{"formula": "Cu3Pt", "sg": "Pm-3m", "xc": "rVV10", "DOS within ~0.4 eV of E_F [states/eV per atom]": 0.506}
{"formula": "NTaTi3", "sg": "Pm-3m", "case": "sulfur substitutional on nitrogen, 1 in 8", "xc": "LDA", "DOS within ~0.4 eV of E_F [states/eV per atom]": 0.705}